Calculations on ordered CsBeBr2.5Cl0.5 (space group Cm) with MS2 yield a hole effective mass (harmonic mean over directions) of 1.938 m₀.

Calculations on Zn2HfO4 (space group Cmmm) with DFT (LDA) (remark: doubtful) yield a hole effective mass (harmonic mean over directions) of 1.604 m₀.

With TASK, we obtain for KB2NbO6 (space group R-3) (remark: doubtful) a hole effective mass (harmonic mean over directions) of 3.674 m₀.

With DFT-PBEsol, we obtain for Cs2YSbTe4 (space group P2/m) a hole effective mass (harmonic mean over directions) of 0.332 m₀, a modulus of rigidity (Hill average) of 16.22 GPa, a modulus of elasticity (Hill average) of 41.01 GPa, a Poisson's ratio from the Hill-averaged bulk and shear moduli of 0.264 and a longitudinal sound velocity vl (polycrystalline) of 3.068 km/s.

Calculations on LuTlSSe (space group P-6m2) with DFT-r2SCAN yield a hole effective mass (harmonic mean over directions) of 0.318 m₀.

With WC, we obtain for NaMgSb (space group F-43m) a hole effective mass (harmonic mean over directions) of 0.218 m₀.

With DFT-PBEsol, we obtain for Y3InO6 (space group R3) (remark: doubtful) a hole effective mass (harmonic mean over directions) of 4.439 m₀.

Calculations on As4Se3SCl4 (space group Cm) with r²SCAN+D3(BJ) yield a hole effective mass (harmonic mean over directions) of 1.474 m₀, a maximum zone-centre phonon frequency ω_max of the modelled cell of 339.5 cm^-1 and a mixing energy relative to AsSCl and AsSeCl in the P21/m structure of -1.082 meV per atom.

With DFT-PBEsol, we obtain for KRb3Tl4S4 (space group P3m1) a hole effective mass (harmonic mean over directions) of 1.081 m₀, a modulus of rigidity (Hill average) of 8.19 GPa, a modulus of elasticity (Hill average) of 21.23 GPa, a stiffness matrix element C11 of 29.36 GPa, a stiffness matrix element C12 of 10.17 GPa and a stiffness matrix element C13 of 12.64 GPa.

With DFT-PBEsol, we obtain for YAgS2 (space group P-42_1m) a hole effective mass (harmonic mean over directions) of 0.627 m₀, a modulus of rigidity (Hill average) of 32.88 GPa, a modulus of elasticity (Hill average) of 85.42 GPa, a stiffness matrix element C11 of 112.5 GPa and a stiffness matrix element C12 of 58.08 GPa.

With TM, we obtain for YGaO2S (space group P4mm) a hole effective mass (harmonic mean over directions) of 0.723 m₀.

Calculations on Sr3Se2Te (space group P-3m1) with TM yield a hole effective mass (harmonic mean over directions) of 0.480 m₀.

With GLLB-SC, we obtain for ordered Mg0.5Hg0.25Zn0.25Se (space group I-42m) a hole effective mass (harmonic mean over directions) of 0.382 m₀.

With TASK, we obtain for ordered Mg0.8Zn0.2Te (space group R3m) a hole effective mass (harmonic mean over directions) of 0.499 m₀.

With DFT-r2SCAN, we obtain for BaCdOTe (space group P6_3mc) (remark: doubtful: two programs disagree under PBEsol) a hole effective mass (harmonic mean over directions) of 0.384 m₀.

Calculations on SiPtO4 (space group I4_1md) with r²SCAN+rVV10 yield a hole effective mass (harmonic mean over directions) of 1.612 m₀.

Calculations on NaCdGaTe3 (space group Cm) with DFT-r2SCAN yield a hole effective mass (harmonic mean over directions) of 0.914 m₀.

Calculations on MgCu2SnTe4 (space group I-42m) with LMBJ yield a hole effective mass (harmonic mean over directions) of 0.247 m₀.

Calculations on Ca2SnPb3Te6 (space group C2) with optB88-vdW yield a hole effective mass (harmonic mean over directions) of 0.151 m₀.

With DFT-r2SCAN, we obtain for CaMg3Te4 (space group P-43m) (remark: doubtful) a hole effective mass (harmonic mean over directions) of 0.727 m₀.

With DFT-r2SCAN, we obtain for ordered In0.5Al0.25Ga0.25P0.5Sb0.5 (space group Cm) a hole effective mass (harmonic mean over directions) of 0.151 m₀, a maximum zone-centre phonon frequency ω_max of the modelled cell of 363.2 cm^-1 and a mixing energy relative to InAlPSb and InGaPSb in the Cm structure of -6.745 meV per atom.

With v2-sregTM, we obtain for SnPbSi2O8 (space group C2/m) a hole effective mass (harmonic mean over directions) of 1.456 m₀.

Calculations on Cd4SnSiO8 (space group P2/m) with HISS yield a hole effective mass (harmonic mean over directions) of 3.783 m₀, a modulus of rigidity (Hill average) of 59.54 GPa, a modulus of elasticity (Hill average) of 160.5 GPa, a maximum zone-centre phonon frequency ω_max of the modelled cell of 841.9 cm^-1, a Poisson's ratio from the Hill-averaged bulk and shear moduli of 0.348 and a longitudinal sound velocity vl (polycrystalline) of 5.865 km/s.

With GLLB-SC, we obtain for PbMg3SSe3 (space group Pmm2) (remark: doubtful) a hole effective mass (harmonic mean over directions) of 0.640 m₀.

With AM05, we obtain for ordered Sr0.5Ca0.5Te3 (space group P-4) a hole effective mass (harmonic mean over directions) of 0.266 m₀.

With r²SCAN+rVV10, we obtain for cadmium metastannate (CdSnO3) (space group R-3c) a hole effective mass (harmonic mean over directions) of 2.099 m₀ and a total-energy difference E − E_R-3 of 15.59 meV per atom.

Calculations on CuZn2AlTe4 (space group I-42m) with DFT-r2SCAN yield a hole effective mass (harmonic mean over directions) of 0.316 m₀.

Calculations on ordered Ga0.5Al0.5BP2 (space group Pm) with GAM yield a hole effective mass (harmonic mean over directions) of 0.336 m₀.

With DFT-r2SCAN, we obtain for NaLiZrSe3 (space group C2/m) a hole effective mass (harmonic mean over directions) of 0.448 m₀, a maximum zone-centre phonon frequency ω_max of the modelled cell of 278.2 cm^-1 and a mixing energy relative to Na2ZrSe3 and Li2ZrSe3 in the C2/m structure of 3.321 meV per atom.

With r²SCAN+D3(BJ)-ATM, we obtain for BaAl2SiSe6 (space group P1) (remark: doubtful) a hole effective mass (harmonic mean over directions) of 1.090 m₀.

With DFT-r2SCAN, we obtain for ordered CsAuTe0.5Se2.5 (space group C2) a hole effective mass (harmonic mean over directions) of 0.692 m₀, a maximum zone-centre phonon frequency ω_max of the modelled cell of 236.4 cm^-1 and a mixing energy relative to CsAuSe3 and CsAuTe3 in the C2/c structure of -6.727 meV per atom.

Calculations on Ga2SSe2 (space group Imm2) with r²SCAN+D4 yield a hole effective mass (harmonic mean over directions) of 1.084 m₀.